Calculated properties

According to BEEF-vdW on rev-vdW-DF2 geometries, an ordered monolayer of the phosphonic acid C4H11O3P (R-PO(OH)2 → RPO3H* + H*, R = butyl, H* on a surface anion) on bare tetragonal SrTiO3(001), TiO2-ended (1-molecule cell, 3.3 molecules/nm²) (remark: this kind of calculation missed its lab check; such changes were mostly too negative) has a change in work function after coating, taken as the vacuum-level step with band bending neglected of -0.83 eV.